DFT (r2SCAN) predicts that Sr₅Ag₂O₈ (No. 71) has a crystal density of 5.35 g/cm³, an energy above the lowest-energy combination of other phases of 30 meV atom⁻¹ and a cohesion energy of 4.59 eV per atom. r2SCAN+rVV10 gives Tm₂MgTiO₆ (No. 14) a crystal density of 7.75 g/cm³ and an energy above the lowest-energy combination of other phases of -16 meV atom⁻¹. DFT (r2SCAN) predicts that Pu₂Si₃ (No. 63) has a site magnetic moment (max.) of 5.06 μ_B, a magnetic polarization J of 0.00 T, a magnitude of the spin polarisation of the Fermi-level density of states of 0.00 % and a magnetic energy difference ΔE = E_other − EFM (lowest-energy other order) of -96 meV per magnetic atom. r2SCAN+rVV10 predicts that LiCd2InTe4 (I-42m) has a rigidity modulus of 13 GPa and a Young's modulus of 34 GPa. r2SCAN, harmonic gives PrMo2Si2C (P4/mmm) (at: M) a r2SCAN-calculated lowest optical vibrational frequency at Γ (minus sign for imaginary modes) of 119 cm^-1, a max. phonon frequency at q = 0 (r2SCAN, without NAC) of 508 cm^-1, a r2SCAN minimum phonon frequency ω_min over cell-doubling modes (< 0 if imaginary) of 94 cm^-1, a largest imaginary phonon frequency (r2SCAN, given as negative, 0 if none) of 0 cm^-1, a maximum phonon frequency (r2SCAN) of 715 cm^-1 and an avg. phonon freq. (DFT, r2SCAN) of 266 cm^-1. r2SCANh predicts that KTbO₂ (No. 166) has a high-frequency dielectric constant ε∞ of 3.28, a frequency of the softest optical mode at the Brillouin-zone center of 101 cm^-1 and a highest optical phonon frequency for q → 0 including the nonanalytic term of 528 cm^-1. AMSET (on r2SCAN's bands) gives AlGeO₃ (No. 162) a photodiode electron mobility μn of 136.0 cm²/(V s) and a mobility μp of holes in the photodiode material of 66.4 cm²/(V s). hybrid DFT (HSE06) predicts that TlCuTiSe₃ (No. 63) has a total magnetic moment per atom of 0.00 μB per atom.